Relaxed structures from a DFT study of the ligand transfer F* + HCOOH → HCOO* + HF, which hands HCOO to a top Hf atom (originally bonded to 5 F and 3 O) on fluorinated monoclinic HfO2(-111), with 18.3 F per nm²

They can include metastable forms and reference structures, such as a clean host or a free molecule. Learned potentials proposed many of the starting structures, and made any amorphous part.

A slab (CF48H2Hf36O50), relaxed in r2SCAN+rVV10 with the first 48 atoms held:
137
Lattice="11.8704 0 0 -4.9449 11.0328 0 0 0 25" pbc="T T F"
F 9.338 1.95 6.002
F 3.736 5.632 6
F -1.868 9.308 6
F 6.496 1.331 6.55
F 0.893 5.012 6.549
F 7.156 8.689 6.55
F 2.478 2.904 6.79
F 8.741 6.584 6.793
F 3.136 10.257 6.793
F -0.059 2.375 6.91
F 6.208 6.051 6.912
F 0.603 9.726 6.913
F 7.902 3.656 7.112
F 2.297 7.333 7.113
F -3.308 11.009 7.113
F 10.588 0.273 7.436
F 4.982 3.952 7.436
F -0.624 7.63 7.437
O 4.238 0.622 7.831
Hf 9.644 2.478 7.787
O -1.368 4.301 7.831
Hf 4.039 6.155 7.787
O 4.898 7.978 7.832
Hf -1.566 9.832 7.787
Hf 6.326 0.195 8.047
Hf 0.721 3.875 8.045
Hf 6.986 7.552 8.046
Hf 3.796 2.488 8.232
Hf -1.809 6.166 8.234
Hf 4.457 9.844 8.233
F 8.348 0.873 8.5
F 2.743 4.551 8.499
F -2.862 8.229 8.502
Hf 0.484 0.349 8.714
Hf 6.749 4.027 8.713
Hf 1.143 7.705 8.713
F 1.806 2.053 8.871
O 5.873 2.157 8.941
F 8.072 5.729 8.873
O 0.267 5.835 8.941
F 2.467 9.407 8.875
O 6.533 9.512 8.942
O -0.677 2.062 9.205
O 5.588 5.74 9.205
O -0.017 9.419 9.206
O 8.494 3.226 9.455
O 2.889 6.904 9.455
O -2.716 10.583 9.456
O 3.812 2.906 10.173
O -1.792 6.597 10.165
O 4.472 10.268 10.189
O 6.616 0.213 10.516
O 0.997 3.877 10.477
O 7.256 7.563 10.486
O 0.207 0.252 10.822
O 6.483 3.924 10.816
O 0.872 7.61 10.817
Hf 5.488 1.983 11.115
Hf -0.096 5.647 11.084
Hf 6.154 9.337 11.127
O -1.403 4.101 11.249
O 4.205 0.424 11.268
Hf -0.287 2.317 11.293
Hf 5.97 5.99 11.282
O 4.87 7.772 11.287
Hf 0.378 9.681 11.304
O 9.629 1.686 11.541
Hf 8.539 3.477 11.491
O 4.021 5.361 11.499
Hf 2.919 7.136 11.505
O -1.565 9.042 11.546
Hf -2.679 10.822 11.514
Hf 2.761 3.804 11.729
Hf -2.857 7.488 11.703
Hf 8.378 0.107 11.753
O 1.77 1.847 11.978
O 8.024 5.53 11.979
O 2.432 9.198 11.994
O 1.629 5.569 12.329
O -3.953 9.26 12.332
O 7.25 1.909 12.378
O -1.181 6.521 12.625
O 4.463 2.895 12.659
O 5.081 10.19 12.708
O -0.242 2.63 13.327
O 5.979 6.174 13.343
O 0.441 10 13.351
O 2.615 0.032 13.627
O 8.855 3.709 13.604
O 3.254 7.317 13.582
O -3.231 7.288 13.835
F 0.155 0.086 13.92
O 2.363 3.63 13.861
F 0.789 7.442 13.91
O 3.036 10.958 13.934
Hf 1.474 1.776 14.056
Hf 7.736 5.449 14.07
Hf 2.149 9.091 14.068
F 6.423 3.696 14.223
F -0.118 4.922 14.317
F 6.242 8.528 14.329
F 5.477 1.341 14.425
Hf 7.654 1.922 14.567
Hf -1.181 6.959 14.565
Hf 4.372 3.307 14.682
Hf 1.915 5.63 14.718
Hf -3.603 9.265 14.733
Hf 5.175 10.632 14.723
O 9.686 1.508 14.775
O -1.503 8.852 14.851
O 3.966 5.212 14.963
Hf 4.86 6.989 15.014
Hf -1.392 3.345 15.051
Hf -0.716 10.706 15.06
F 3.98 9.015 15.189
F 3.17 1.785 15.38
F -2.363 5.468 15.361
F 0.311 2.102 15.677
F 6.631 5.907 15.692
F 1.072 9.553 15.703
F 8.423 3.308 15.919
F 2.629 7.143 15.885
F 0.137 6.578 16.012
F 6.719 10.135 15.979
F -2.732 10.647 15.977
F 7.118 1.126 16.242
F 1.747 4.474 16.218
F 8.256 8.056 16.216
F 5.223 3.151 16.384
F -1.046 3.815 16.845
F 5.113 7.528 16.826
O 4.4 10.842 16.757
F 4.58 0.151 16.86
H 7.265 0.21 17.639
C 3.984 10.422 17.838
O 2.806 10.678 18.294
H 4.597 9.8 18.495
